Simulation summary

At the DFT (r2SCAN) level, an O atom (bonded to 1 Ga and 2 Zn; 3.72 Å from the defect) at interstitial H (charge +1; as a hydroxyl; nearest metals Zn at 2.3 Å, Ga at 2.3 Å, Zn at 2.4 Å, Ga at 2.6 Å and Ga at 2.6 Å) in amorphous Ga-Zn oxide (Ga:Zn = 1:1) (remark: not checked against measurements; a learned potential made the glass; without the cell's charged background, about 0.2 eV higher per unit of positive charge; with the core hole its sign may differ) shows an initial-state ΔBE(O 1s) vs. the O mean in the defect-free film of -0.22 eV and an O 1s binding energy shift in the initial-state approximation, relative to the same atom without the defect of 0.25 eV.